[PBEsol] La3S3Sc2Se3Y [Cm], at the lattice parameters of La3YLu2Se3S3: softest optical mode frequency at q = 0 (negative if unstable) = 89.15 1/cm
[MACE-MPA-0 (machine-learned potential)] CNRb [Pmmn]: softest optical mode frequency at q = 0 (negative if unstable) = 40.43 1/cm
[PBEsol] AlAsIn2P2 [Cm], under 1 GPa: softest optical mode frequency at q = 0 (negative if unstable) = 40.76 1/cm
[PBEsol] Br6CdGaRb [P312], at the lattice parameters of RbCdInBr6: softest optical mode frequency at q = 0 (negative if unstable) = 33.13 1/cm, average high-frequency dielectric constant = 3.302, long-wavelength index of refraction (isotropic average) = 1.817, linear birefringence (e-ray index minus o-ray index) = -0.207
[HSE06] AlCuMg [Imma], under 5 GPa: softest optical mode frequency at q = 0 (negative if unstable) = 108.1 1/cm
[PET-OMat-S (machine-learned potential)] Na2TlPS4 [I-42m]: softest optical mode frequency at q = 0 (negative if unstable) = 32.58 1/cm
[MACE-MPA-0 (machine-learned potential)] Pd2NiSn4 [R-3m]: softest optical mode frequency at q = 0 (negative if unstable) = 61.67 1/cm
[r2SCAN] AlOPSe2Te [P1]: softest optical mode frequency at q = 0 (negative if unstable) = 44.68 1/cm, average high-frequency dielectric constant = 5.455, long-wavelength index of refraction (isotropic average) = 2.336
[PBEsol] Rh4Zn3Al [I4/mmm]: softest optical mode frequency at q = 0 (negative if unstable) = 129.4 1/cm
[LDA] MgNi2Zr [P4/mmm]: softest optical mode frequency at q = 0 (negative if unstable) = 143.9 1/cm
[PBEsol] Al2CoNi3 [P2/m]: softest optical mode frequency at q = 0 (negative if unstable) = 103.8 1/cm
[MACE-MPA-0 (machine-learned potential)] Au5W [Cmmm]: softest optical mode frequency at q = 0 (negative if unstable) = 59.84 1/cm